Computed values

Calculations on the P_C-Cᵢ associate in 4H-silicon carbide (P6₃mc) (on the quasi-cubic site of C, net spin 0 μB at charge +3 and 1 μB at charge +2, in a metastable form at charge +3) with DD-r²SCAN + one-dimensional multiphonon theory with HSE06 coupling (remark: it has rearranged away from the named sites; the pair isn't bound at some charges; the carrier changes its orbital on the way; one vibration describes it poorly; from an extrapolated curve; other routes probably dominate; such values missed their lab check badly, and real capture can be far faster) yield a direct non-radiative multiphonon capture cross-section for electrons at 300 K, defect initially in charge state +3 of 1.2e-24 cm².
Calculations on the Se_O defect in bixbyite indium oxide (net spin 0 μB at charge +6 and 1 μB at charge +5) with r²SCAN + one-dimensional multiphonon theory with HSE06 coupling (remark: it has rearranged away from the named sites; one charge is never the lowest (negative U); an unsure charge correction; one vibration describes it poorly; from an extrapolated curve; near or past the s-wave limit, so it only shows fast capture; such values missed their lab check badly, and real capture can be far faster) yield a direct non-radiative multiphonon capture cross-section for electrons at 300 K, defect initially in charge state +6 of 6.3e-13 cm².